We ran r2SCAN+rVV10 with HSE06 band edges on nitrogen incorporated on the tellurium sublattice (N_{Te}) in cubic HgCd7Te8 [F-43m, No. 216] (16e site, x = 0.38, y = 0.38, z = 0.38, in the growth limit that most favours the defect) and found that its formation energy for E_F in the middle of the band gap is 3.56 eV.